Within PBE, CuNi2O3 [C2/m] (remark: doubtful: it includes the strain energy of another functional's geometry) is found to have a ΔE$_f$ of -0.68 eV/atom.
Within MACE-MPA-0 (machine-learned potential), Ta$_2$Si$_3$C$_5$ [No. 160] (remark: without LO-TO splitting) is found to have an ω$_{max}$(Γ) of 856 1/cm.